Computed values

With transition-state theory on HSE06-D3(BJ)//r2SCAN+rVV10, we obtain for the reaction O-H* + Ru(tmm)(CO)3 → O-Ru(CO)3(tmm·H)* (Ru(tmm)(CO)3 = tricarbonyl(trimethylenemethane)ruthenium) at a full inhibitor layer of (dimethylamino)trimethylsilane (bound by SiMe3(NMe2) + H* → SiC3H9* + C2H7N; 2.8 per nm²) on a-SiO2 with an OH site density of 4.1 sites/nm² (A = 1.45 nm², P = 10 Pa) (remark: not checked against measurements; an unconfirmed saddle; one patch of a glass that a learned potential made; the product can fall back, so it assumes a further step that takes 1 s; the slab has a lower form; with estimated vibrations) a log10 of the site-normalised net rate (s⁻¹) at 150 °C, parallel reactions not considered of -35.7, a log10 of the site-normalised net rate (s⁻¹) at 250 °C, parallel reactions not considered of -31.6 and a log10 of the site-normalised net rate (s⁻¹) at 350 °C, parallel reactions not considered of -28.8.
Calculations on the reaction [C4H10N]* + HfCp(NMe2)3 → NMe2* + [C4H10N]Hf(C5H5)(NMe2)2 (HfCp(NMe2)3 = (cyclopentadienyl)tris(dimethylamido)hafnium) at a full inhibitor layer of butylamine (bound by BuNH2 → C4H10N* + ½ H2; 6.1 per nm²) on pristine Cu(111) (A = 1.48 nm², P = 10 Pa) with transition-state theory on optB88-vdW//r2SCAN+rVV10 (remark: not checked against measurements; a surface atom is drawn up, over an unknown barrier; an inhibitor lifts off the surface, over an unknown barrier; from a constrained structure, not a true saddle; the final products' energy is unknown; with estimated vibrations) yield a log10 of the site-normalised net rate (s⁻¹) at 150 °C, parallel reactions not considered of -27.0, a log10 of the site-normalised net rate (s⁻¹) at 250 °C, parallel reactions not considered of -22.4 and a log10 of the site-normalised net rate (s⁻¹) at 350 °C, parallel reactions not considered of -19.2.
With transition-state theory on optB88-vdW//r2SCAN+rVV10, we obtain for the reaction [C4H10O3Si]H* + Hf(NMe2)4 → [C4H10O3Si]Hf(NMe2)3* + HNMe2 (Hf(NMe2)4 = tetrakis(dimethylamido)hafnium) at a full inhibitor layer of butyltrihydroxysilane (bound by Si(nBu)(OH)3 + NH2* → SiC4H11O3* + NH3; 3.4 per nm²) on a-Si3N4 with 4.3 NH2/nm² and 4.3 NH/nm² (A = 1.16 nm², P = 10 Pa) (remark: not checked against measurements; its edge-sharing tetrahedra may be unusually reactive; one patch of a glass that a learned potential made; the slab has a lower form; with estimated vibrations) a log10 of the site-normalised net rate (s⁻¹) at 150 °C, parallel reactions not considered of -2.3, a log10 of the site-normalised net rate (s⁻¹) at 250 °C, parallel reactions not considered of -3.2 and a log10 of the site-normalised net rate (s⁻¹) at 350 °C, parallel reactions not considered of -3.7.
Calculations on the reaction SiMe2(nBu)(NMe2) → C8H20NSi* + H* (by C-H scission; SiMe2(nBu)(NMe2) = butyl(dimethylamino)dimethylsilane) on pristine W(110) (A = 1.13 nm², P = 10 Pa) with transition-state theory on rev-vdW-DF2//r2SCAN+rVV10 (remark: this method missed its lab check on sticking probabilities; crowded by its periodic images) yield a log10 of the site-normalised net rate (s⁻¹) at 150 °C, parallel reactions not considered of 4.3, a log10 of the site-normalised net rate (s⁻¹) at 250 °C, parallel reactions not considered of 4.3, a log10 of the site-normalised net rate (s⁻¹) at 350 °C, parallel reactions not considered of 4.2 and a log10 of the site-normalised net rate (s⁻¹) at 450 °C, parallel reactions not considered of 4.0.
Calculations on the reaction OH* + H2 → H* + H2O on a-MoO3 surface (4.1 OH nm⁻²) representing the native oxide of molybdenum (A = 1.46 nm², P = 10 Pa) with transition-state theory on rev-vdW-DF2//r2SCAN+rVV10 (remark: r2SCAN+rVV10 missed its lab check on barriers; a higher saddle may lie on the way; a lower path may exist; one patch of a glass that a learned potential made; other bonds change too) yield a log10 of the site-normalised net rate (s⁻¹) at 150 °C, parallel reactions not considered of -16.7, a log10 of the site-normalised net rate (s⁻¹) at 250 °C, parallel reactions not considered of -12.3, a log10 of the site-normalised net rate (s⁻¹) at 350 °C, parallel reactions not considered of -9.3 and a log10 of the site-normalised net rate (s⁻¹) at 450 °C, parallel reactions not considered of -7.2.
With transition-state theory on rev-vdW-DF2//r2SCAN+rVV10, we obtain for the reaction SiMe2(nOct)(NMe2) → SiMe2(nOct)* + NMe2* (SiMe2(nOct)(NMe2) = (dimethylamino)dimethyl(octyl)silane) on a-Al2O3 with an OH site density of 7.2 sites/nm² (A = 2.22 nm², P = 10 Pa) (remark: this method missed its lab check on sticking probabilities; a lower path may exist; crowded by its periodic images; one patch of a glass that a learned potential made; other bonds change too; the product can fall back, so it assumes a further step that takes 1 s; the slab has a lower form; with estimated vibrations) a log10 of the site-normalised net rate (s⁻¹) at 150 °C, parallel reactions not considered of -13.0, a log10 of the site-normalised net rate (s⁻¹) at 250 °C, parallel reactions not considered of -13.1, a log10 of the site-normalised net rate (s⁻¹) at 350 °C, parallel reactions not considered of -14.0 and a log10 of the site-normalised net rate (s⁻¹) at 450 °C, parallel reactions not considered of -14.6.
Calculations on the reaction [C2H5O]* + MoO2Cl2 → Cl* + [C2H5O]MoO2Cl at a full inhibitor layer of ethanol (bound by EtOH + OH* → C2H5O* + H2O; 4.1 per nm²), less one molecule per cell, on amorphous TiO2 with 4.1 OH per nm² (1.46 nm² cell, gas at 10 Pa) with transition-state theory on r2SCAN+rVV10 (remark: not checked against measurements; in the adsorbed product the ligand only bridges to the surface; no saddle was found; one patch of a glass that a learned potential made; the products lie above the transition state; with estimated vibrations) yield a log10 of the site-normalised net rate (s⁻¹) at 250 °C, parallel reactions not considered of 4.1, a log10 of the site-normalised net rate (s⁻¹) at 400 °C, parallel reactions not considered of 4.1 and a log10 of the site-normalised net rate (s⁻¹) at 550 °C, parallel reactions not considered of 4.1.
Calculations on the reaction HfCp(NMe2)3 → C11H22HfN3* + H* (by C-H scission; HfCp(NMe2)3 = (cyclopentadienyl)tris(dimethylamido)hafnium) at a full inhibitor layer of butylphosphonic acid (bound by BuPO3H2 → PC4H10O3* + ½ H2; 5.7 per nm²) on pristine Ru(0001) (A = 1.57 nm², P = 10 Pa) with transition-state theory on optB88-vdW//r2SCAN+rVV10 (remark: not checked against measurements; a surface atom is drawn up, over an unknown barrier; from a constrained structure, not a true saddle; the final products' energy is unknown; the reference layer relaxed to a lower form; with estimated vibrations) yield a log10 of the site-normalised net rate (s⁻¹) at 150 °C, parallel reactions not considered of -94.5, a log10 of the site-normalised net rate (s⁻¹) at 250 °C, parallel reactions not considered of -77.8 and a log10 of the site-normalised net rate (s⁻¹) at 350 °C, parallel reactions not considered of -66.4.
With transition-state theory on HSE06-D3(BJ)//r2SCAN+rVV10, we obtain for the reaction [C5H7O2]* + Ru(tmm)(CO)3 → [C5H7O2]Ru(tmm)(CO)2* + CO (Ru(tmm)(CO)3 = tricarbonyl(trimethylenemethane)ruthenium) at a full inhibitor layer of acetylacetone (enol) (bound by Hacac + OH* → C5H7O2* + H2O; 3.3 per nm²) on amorphous HfO2 with 6.7 OH per nm² (1.19 nm² cell, gas at 10 Pa) (remark: not checked against measurements; one patch of a glass that a learned potential made; with estimated vibrations) a log10 of the site-normalised net rate (s⁻¹) at 150 °C, parallel reactions not considered of -21.6, a log10 of the site-normalised net rate (s⁻¹) at 250 °C, parallel reactions not considered of -17.6 and a log10 of the site-normalised net rate (s⁻¹) at 350 °C, parallel reactions not considered of -14.8.
Calculations on the reaction Ru(tmm)(CO)3 → C7H5O3Ru* + H* (by C-H scission; Ru(tmm)(CO)3 = tricarbonyl(trimethylenemethane)ruthenium) at a full inhibitor layer of butanethiol (bound by BuSH → C4H9S* + ½ H2; 5.4 per nm²) on pristine Pt(111) (A = 1.67 nm², P = 10 Pa) with transition-state theory on optB88-vdW//r2SCAN+rVV10 (remark: not checked against measurements; a surface atom is drawn up, over an unknown barrier; from a constrained structure, not a true saddle; the final products' energy is unknown; with estimated vibrations) yield a log10 of the site-normalised net rate (s⁻¹) at 150 °C, parallel reactions not considered of -47.0, a log10 of the site-normalised net rate (s⁻¹) at 250 °C, parallel reactions not considered of -38.4 and a log10 of the site-normalised net rate (s⁻¹) at 350 °C, parallel reactions not considered of -32.5.
With transition-state theory on optB88-vdW//r2SCAN+rVV10, we obtain for the reaction Ru(EtCp)2 → C14H17Ru* + H* (by C-H scission, on the surface's metal atoms; Ru(EtCp)2 = bis(ethylcyclopentadienyl)ruthenium) at a full inhibitor layer of hexanethiol (bound by HexSH → C6H13S* + ½ H2; 5.6 per nm²), less one molecule per cell, on clean TiN(100) (A = 1.78 nm², P = 10 Pa) (remark: not checked against measurements; from a constrained structure, not a true saddle; the final products' energy is unknown; with estimated vibrations) a log10 of the site-normalised net rate (s⁻¹) at 150 °C, parallel reactions not considered of -29.1, a log10 of the site-normalised net rate (s⁻¹) at 250 °C, parallel reactions not considered of -23.7 and a log10 of the site-normalised net rate (s⁻¹) at 350 °C, parallel reactions not considered of -20.0.
Calculations on the reaction [C4H9S]* + Mo(CO)6 → [C4H9S]Mo(CO)5* + CO at a full inhibitor layer of butanethiol (bound by BuSH → C4H9S* + ½ H2; 5.9 per nm²), less one molecule per cell, on pristine Mo(110) (A = 1.54 nm², P = 10 Pa) with transition-state theory on optB88-vdW//r2SCAN+rVV10 (remark: not checked against measurements; from a constrained structure, not a true saddle; the final products' energy is unknown; with estimated vibrations) yield a log10 of the site-normalised net rate (s⁻¹) at 150 °C, parallel reactions not considered of -27.5, a log10 of the site-normalised net rate (s⁻¹) at 250 °C, parallel reactions not considered of -22.9 and a log10 of the site-normalised net rate (s⁻¹) at 350 °C, parallel reactions not considered of -19.8.
With transition-state theory on optB88-vdW//r2SCAN+rVV10, we obtain for the reaction OH* + BuSH → SBu* + H2O (BuSH = butanethiol) on Si0.5Ge0.5(100), with OH on each dimer's Si and H on its Ge, on alternate sides of the row (A = 1.22 nm², P = 10 Pa) (remark: r2SCAN+rVV10 missed its lab check on sticking probabilities; one random arrangement of the alloy; with estimated vibrations) a log10 of the site-normalised net rate (s⁻¹) at 150 °C, parallel reactions not considered of -9.3, a log10 of the site-normalised net rate (s⁻¹) at 250 °C, parallel reactions not considered of -7.8, a log10 of the site-normalised net rate (s⁻¹) at 350 °C, parallel reactions not considered of -6.8 and a log10 of the site-normalised net rate (s⁻¹) at 450 °C, parallel reactions not considered of -6.0.